Computed values

crystal	system	theory	kinetic energy of the fragment of 1 Ru and 1 Cl along the normal (at 15.64 fs) [eV]	kinetic energy of the fragment of 1 Ru and 1 Cl along the normal (at 32.31 fs) [eV]	kinetic energy of the fragment of 1 Ru and 1 Cl along the normal (at 50.37 fs) [eV]	kinetic energy of the fragment of 1 Ru and 1 Cl along the normal (at 71.49 fs) [eV]	kinetic energy of the fragment of 1 Ru and 1 Cl along the normal (at 94.24 fs) [eV]	kinetic energy of the fragment of 1 Ru and 1 Cl along the normal (at 124.44 fs) [eV]
surface obtained by adding 1.3 Cl atoms per nm² to bare Ru(0001)	recoil ejection of RuCl from the surface, kick along the outward normal to the group fragment of 1 Ru and 1 Cl as a whole with ligands that it shared with its neighbours, which has 9 Ru-Ru and 2 Cl-Ru bonds to the surface and whose Ru lies 1.95 Å below the highest atom, 0.76 nm² cell at 0 K, one trajectory after a recoil of 8.844 eV	r2SCAN molecular dynamics	7.61	6.15	4.80	3.46	2.35	1.35